Computed values

1. Mg3Zn8Al (R3m), substitutional Sn impurity at the Al site (Sn_Al), 1 in 4: SevenNet-l3i5 (machine-learned potential) substitution energy 0.11 eV
2. TaWN (P31m), substitutional C impurity at the N site (C_N) (site 2 of 2), 1 in 9: MACE-MPA-0 (machine-learned potential) substitution energy 0.52 eV
3. ordered Cd0.875Zn0.125Te (P3m1), substitutional Cl impurity at the Te site (Cl_Te) (site 3 of 8), 1 in 24: DFT-LDA (remark: doubtful: it includes the strain energy of another functional's geometry) substitution energy 0.10 eV
4. zinc-blende GaN, substitutional F impurity at the N site (F_N), 1 in 16: r2SCAN+D4 substitution energy 0.51 eV
5. Nb4MoCN4 (P3m1), Hf substituting for Nb (site 2 of 4), 1 in 16: r2SCAN+SOC (remark: doubtful: it includes the strain energy of another functional's geometry) substitution energy -0.22 eV
6. Pd3Au3Ga2 (P-62m), substitutional Zn impurity at the Pd site (Zn_Pd), 1 in 9: GGA-PBEsol (remark: doubtful) substitution energy 0.63 eV
7. CaIn2O4 (Cmcm), F substituting for O (next to 2 Ca and 3 In), 1 in 16: GGA-PBEsol substitution energy -0.05 eV
8. Sr3Ga2As4 (C2/c), Na substituting for Sr (6-fold site), 1 in 12: r²SCAN substitution energy 2.07 eV
9. MgGaAlO4 (Cm), substitutional Pb impurity at the Al site (Pb_Al) (6-fold site), 1 in 8: r²SCAN substitution energy 7.70 eV
10. HfNb2C3 (P-3m1), Mo substituting for Nb, 1 in 8: HSE substitution energy 1.65 eV
11. cubic HfV2O7 (Pa-3), substitutional Zr impurity at the Hf site (Zr_Hf), 1 in 4: GGA-PBEsol substitution energy 0.18 eV
12. NaCN4H3O (Pmma), P substituting for C, 1 in 4: MS-B86bl (remark: doubtful: it includes the strain energy of another functional's geometry) substitution energy 1.99 eV
13. La8GeSe7 (I4/mmm), substitutional S impurity at the Se site (S_Se) (site 2 of 2), 1 in 14: DFT-LDA (remark: doubtful: it includes the strain energy of another functional's geometry) substitution energy -0.51 eV
14. wurtzite-derived Mg2PN3, substitutional Pb impurity at the P site (Pb_P), 1 in 8: PET-OMat-S (machine-learned potential) substitution energy 7.22 eV
15. pyrite-type GeN2, substitutional B impurity at the N site (B_N), 1 in 16: HSE (remark: doubtful: it includes the strain energy of another functional's geometry) substitution energy 2.48 eV
16. Y5CuTe4 (I4/m), substitutional Ag impurity at the Cu site (Ag_Cu), 1 in 4: HSE substitution energy -0.05 eV
17. Ni6PtGe4 (P3m1), substitutional Sb impurity at the Ge site (Sb_Ge) (site 1 of 4), 1 in 12: PET-OMat-S (machine-learned potential) substitution energy 0.15 eV
18. ZrPdSi (Pnma), substitutional Ge impurity at the Si site (Ge_Si), 1 in 8: DFT-LDA (remark: doubtful: it includes the strain energy of another functional's geometry) substitution energy 0.30 eV
19. SrLu2O4 (Cmcm), substitutional Ca impurity at the Sr site (Ca_Sr), 1 in 4: HSE substitution energy -0.15 eV
20. NiSi (Pmmn), substitutional Zn impurity at the Si site (Zn_Si), 1 in 16: AM05 (remark: doubtful: it includes the strain energy of another functional's geometry) substitution energy 0.54 eV
21. A15 Mo3Al (Pm-3n), substitutional Ru impurity at the Mo site (Ru_Mo), 1 in 24: r2SCAN+rVV10 substitution energy 0.12 eV
22. Hf4FeGa (P4/mcc), Sn substituting for Ga, 1 in 4: DFT-LDA (remark: doubtful: it includes the strain energy of another functional's geometry) substitution energy 0.27 eV
23. SrCo2C2 (I4/mmm), substitutional Ni impurity at the Co site (Ni_Co), 1 in 10: AM05 (remark: doubtful: it includes the strain energy of another functional's geometry) substitution energy 0.65 eV
24. HfZr3CN3 (P4mm), substitutional W impurity at the Zr site (W_Zr) (next to 6 N), 1 in 12: AM05 (remark: doubtful: it includes the strain energy of another functional's geometry) substitution energy 3.95 eV